Q: What does r²SCAN+rVV10 give for the reaction Si-C + HCl → Si-Cl + H-C of one molecule with one Si-C bond in amorphous SiOCN with 11 at.% H (Si40O40N18C10H14 model) (product configuration for scission of one 1.88 Å bond selected as typical, originally with 2 O and 2 C on the attacked Si and 2 H and 2 Si on the outgoing C, whose other bonds lay at 106°, 107° and 120° to it) (remark: the glass is a bond-switching model)?
A: The net atomic charge on the attacked Si (Bader) is 3.02 e, the Bader effective charge of the departing C atom is -0.74 e, the atoms-in-molecules (AIM) net charge of the molecule's chlorine is -0.74 e and the Bader charge of the transferred hydrogen is 0.04 e.